First-principles data

## amorphous SiO₂ with 4.1 OH/nm², band of the symmetric C-H stretch of CH3 bonded to O (the higher in wavenumber of 2 such; one mode per cell) at the reacting site after the step O-H* + O-Hf(OMe)3* → (O)2Hf(OMe)2* + MeOH (earlier: Hf(OMe)4 monomer binds at O-H and loses OMe as MeOH), lateral cell size 1.5 nm²
GGA-PBEsol results
remark: such values missed their lab check in r2SCAN+rVV10; one small patch, and a learned potential made the glass; the product may have lower forms
harm. freq.: 2921 cm^-1

## hydroxylated α-Al₂O₃(0001) slab bearing 15.3 bridging OH per square nanometer of surface, band of the bend of OH bonded to two Al (the 4th highest in wavenumber of 4 such; one mode per cell) at the reacting site after the step O-H* + Si(nPr)Cl3 → O-Si(nPr)Cl2* + HCl, lateral cell size 1.4 nm²
rev-vdW-DF2 results
remark: such values missed their lab check in r2SCAN+rVV10; the product may have lower forms; less sure, as it couples to atoms that were held
harm. freq.: 781 cm^-1

## β-Si3N4(0001) with 6.0 NH2 and 6.0 NH per nm², band of the rock of NH2 bonded to Hf (one mode per cell) at the reacting site after the step N-Hf(NH2)(NEtMe)2* + NH3 → N-Hf(NH2)2(NEtMe)* + HNEtMe (earlier: Hf(NEtMe)4 binds at N-H and loses NEtMe as HNEtMe, then NH3 replaces the grafted group's NEtMe with NH2, releasing HNEtMe), 1.5 nm² cell
rev-vdW-DF2 results
remark: such values missed their lab check in r2SCAN+rVV10; the product may have lower forms; less sure, as it couples to atoms that were held
harm. freq.: 498 cm^-1

## bare Ru(0001), band of the bend of CH bonded to two C, Pt and Ru (mixed with the twist of CH2 bonded to C and Ru; the 3rd highest in wavenumber of 8 such; one mode per cell) at the reacting site after the step Pt(MeCp)Me3 → C9H15Pt* + H* (Pt(MeCp)Me3 dissociates at a C-H bond of the ring's methyl), 1.0 nm² cell
r2SCAN+rVV10 results
remark: such values missed their lab check in r2SCAN+rVV10; the product may have lower forms
harm. freq.: 1216 cm^-1
harmonic band position after H → D exchange: 967 cm^-1

## amorphous HfO₂ with 6.7 OH/nm², band of the symmetric Hf-O stretch of OH bonded to two Hf (mixed with the Hf-O stretch of OH bonded to Hf; one mode per cell) at the reacting site before the step O-H* + MoO2Cl2 → O-MoO2Cl* + HCl, lateral cell size 1.2 nm²
GGA-PBEsol results
remark: such values missed their lab check in r2SCAN+rVV10; one small patch, and a learned potential made the glass; less sure, as it couples to atoms that were held
harm. freq.: 512 cm^-1

## carbon (Fd-3m), complex of a substitutional tin atom and a substitutional oxygen atom, charge -1, C1 symmetry, local vibrational mode: the only one, mainly a stretch of C-O
RPBE at r2SCAN's lattice results
harm. freq.: 1478 cm^-1

## bare Mo(110), band of the Si-H stretch of SiH bonded to four Mo (one mode per cell) at the reacting site before the step SiH2* → SiH* + H* (earlier: SiH4 dissociates at its bond to H, then the fragment gives H to the face), 1.1 nm² cell
r2SCAN+rVV10 results
remark: such values missed their lab check in r2SCAN+rVV10
harm. freq.: 2182 cm^-1
Morse estimate of the anharmonic vibrational wave number: 2102 cm^-1
harmonic band position after H → D exchange: 1571 cm^-1

## amorphous InGaZnO₄ with 6.9 OH/nm², band of the C-C stretch of CH3 bonded to C (mixed with the skeletal bend at SiH2 bonded to N and O; bend of OH bonded to Ga and In; the 3rd highest in wavenumber of 3 such; one mode per cell) at the reacting site before the step O-H* + O-SiH2(NHtBu)* → (O)2SiH2* + tBuNH2 (earlier: SiH2(NHtBu)2 binds at O-H and loses NHtBu as tBuNH2), lateral cell size 1.2 nm²
r2SCAN+rVV10 results
remark: such values missed their lab check in r2SCAN+rVV10; one small patch, and a learned potential made the glass
harm. freq.: 740 cm^-1

## gallium(III) nitride, complex of interstitial nitrogen and a boron substitutional on gallium, charge -1, Cs symmetry, local vibrational mode: the 6th highest of 10, in a phonon gap
r2SCAN meta-GGA results
remark: its lab check passed, but had no case like this
harm. freq.: 505 cm^-1
harmonic LVM frequency for ¹⁰B instead of ¹¹B at the defect B site: 508 cm^-1
harmonic wavenumber after ¹⁴N → ¹⁵N isotopic substitution at the defect N atom: 501 cm^-1

## H-terminated Si(100)-(2×1) (one H per dimer atom), band of the Hf-O stretch of O bonded to C and Hf (one mode per cell) at the reacting site after the step Si-H* + Hf(MeCp)2Me(OMe) → Si-Hf(MeCp)2(OMe)* + CH4, lateral cell size 1.2 nm²
rev-vdW-DF2 results
remark: the product may have lower forms
harm. freq.: 470 cm^-1

## cubic yttria (Ia-3), complex of a hydrogen interstitial defect and a hafnium substitutional on yttrium, charge 0, C1 symmetry, local vibrational mode: the 2nd highest of 3
PBEsol at r2SCAN's lattice results
harm. freq.: 1054 cm^-1

## bare (111)-oriented Ir, band of the symmetric C-H stretch of CH3 bonded to C (the lower in wavenumber of 2 such; one mode per cell) at the reacting site after the step ZnEt2 → ZnEt* + Et*, lateral cell size 1.0 nm²
r2SCAN+rVV10 results
remark: such values missed their lab check in r2SCAN+rVV10; noisy force constants; the product may have lower forms
harm. freq.: 2946 cm^-1
Morse estimate of the anharmonic vibrational wave number: 2814 cm^-1
harmonic band position after H → D exchange: 2117 cm^-1